Zn2GeTe4 (I-42m), CB electrons by HSE06 + SOC => maximum power factor divided by relaxation time at room temperature with a Seebeck coefficient magnitude of at least 100 μV/K 2.8 ×10¹⁰ W/(m K² s), maximum power factor divided by relaxation time at 600 K with a Seebeck coefficient magnitude of at least 100 μV/K 16 ×10¹⁰ W/(m K² s)
Cd3Se2S (Cc), mobile holes (h⁺) by HSE06 + SOC => maximum power factor divided by relaxation time at room temperature with a Seebeck coefficient magnitude of at least 100 μV/K 7.3 ×10¹⁰ W/(m K² s)
VCuK2Se4 (Fddd), CB electrons by r2SCAN + SOC (remark: The undoped crystal's own electrons and holes change the coefficient by 10 μV/K or more up to 10¹⁹ per cm³ at 900 K, and the second set's often at heavier doping and lower temperature too. Those values hang on the gap, and on giving electrons and holes the same relaxation time. r2SCAN usually makes a gap too narrow. HSE06 gives these bands a gap of 1.89 eV) => (S²σ/τ)_max at room temperature 9.5 ×10¹⁰ W/(m K² s), (S²σ/τ)_max at T = 600 K 16 ×10¹⁰ W/(m K² s), (S²σ/τ)_max at T = 900 K 18 ×10¹⁰ W/(m K² s)
ScGeF7 (P21/m), electrons by r2SCAN + SOC => (S²σ/τ)_max at room temperature 7.5 ×10¹⁰ W/(m K² s), (S²σ/τ)_max at T = 600 K 13 ×10¹⁰ W/(m K² s), (S²σ/τ)_max at T = 900 K 18 ×10¹⁰ W/(m K² s)
AgBO2 (Cc), CB electrons by r2SCAN + SOC => (S²σ/τ)_max at room temperature 4.1 ×10¹⁰ W/(m K² s), (S²σ/τ)_max at T = 600 K 11 ×10¹⁰ W/(m K² s), (S²σ/τ)_max at T = 900 K 20 ×10¹⁰ W/(m K² s)
SnHgAg2Te2S2 (C2), CB electrons by r2SCAN + SOC (remark: The undoped crystal's own electrons and holes change the coefficient by 10 μV/K or more up to 10¹⁸ per cm³ at 600 K and up to 10¹⁹ at 900 K, and the second set's often at heavier doping and lower temperature too. Those values hang on the gap, and on giving electrons and holes the same relaxation time. r2SCAN usually makes a gap too narrow. HSE06 gives these bands a gap of 0.58 eV) => (S²σ/τ)_max at room temperature 3.0 ×10¹⁰ W/(m K² s), (S²σ/τ)_max at T = 600 K 11 ×10¹⁰ W/(m K² s), (S²σ/τ)_max at T = 900 K 21 ×10¹⁰ W/(m K² s)
BaMo2O12P2 (P21/c), mobile holes (h⁺) by HSE06 + SOC (remark: The holes are so heavy that they may hop rather than move in bands, which the calculation assumes) => (S²σ/τ)_max at room temperature 9.0 ×10¹⁰ W/(m K² s), (S²σ/τ)_max at T = 600 K 10 ×10¹⁰ W/(m K² s), (S²σ/τ)_max at T = 900 K 11 ×10¹⁰ W/(m K² s)
ZnMg3O4 (Pm-3m), CB electrons by r2SCAN + SOC => (S²σ/τ)_max at room temperature 2.3 ×10¹⁰ W/(m K² s), (S²σ/τ)_max at T = 600 K 6.4 ×10¹⁰ W/(m K² s), (S²σ/τ)_max at T = 900 K 12 ×10¹⁰ W/(m K² s)
ZnCu2Sr2O2S2 (I4/mmm), mobile holes (h⁺) by HSE06 + SOC => maximum power factor divided by relaxation time at room temperature with a Seebeck coefficient magnitude of at least 100 μV/K 7.9 ×10¹⁰ W/(m K² s)
ZrSe3 (P21/m), CB electrons by r2SCAN + SOC (remark: The undoped crystal's own electrons and holes change the coefficient by 10 μV/K or more up to 10¹⁸ per cm³ at 600 K and up to 10¹⁹ at 900 K, and the second set's often at heavier doping and lower temperature too. Those values hang on the gap, and on giving electrons and holes the same relaxation time. r2SCAN usually makes a gap too narrow. HSE06 gives these bands a gap of 0.93 eV) => maximum power factor divided by relaxation time at 600 K with a Seebeck coefficient magnitude of at least 100 μV/K 59 ×10¹⁰ W/(m K² s)
AgCu2PS4 (I-42m), electrons by r2SCAN + SOC => maximum power factor divided by relaxation time at room temperature with a Seebeck coefficient magnitude of at least 100 μV/K 7.9 ×10¹⁰ W/(m K² s)
PdZnTeO6 (P-31c), CB electrons by HSE06 + SOC => (S²σ/τ)_max at room temperature 23 ×10¹⁰ W/(m K² s), (S²σ/τ)_max at T = 600 K 38 ×10¹⁰ W/(m K² s), (S²σ/τ)_max at T = 900 K 45 ×10¹⁰ W/(m K² s)